Computed values

| Compound | System | Functional | Remark | Shortest bond from adsorbate Ir to surface Ir [Å] | Shortest C–Ir bond length between adsorbate and surface [Å] | Longest C-C bond length in the adsorbate [Å] | Longest Ir-C bond length in the adsorbate [Å] |
|---|---|---|---|---|---|---|---|
| Ir(MeCp)(chd) adsorbed on Ir(211) precovered with 1.6 (MeCp) per nm² | 1.82 nm² cell, chd: 1,3-cyclohexadiene | rev-vdW-DF2 | an adsorbate's ring lies on the surface, and has nearly left its metal | 2.58 | 2.10 | 1.55 | 2.19 |